DFT results

crystal & system & theory & remark & stable charge state at the VBM of amorphous HfO$_2$ [e] & thermodynamically stable charge state for E$_F$ at the a-HfO$_2$ CBM [e] \\
\hline
an O vacancy with added NH near the interface of amorphous HfO2 on amorphous SiO2 & 0.3 Å into the amorphous HfO2 from interface 1 & r²SCAN & one site in one model; shallow levels aren't counted; includes a wider rearrangement of the stack & 2 & -2 \\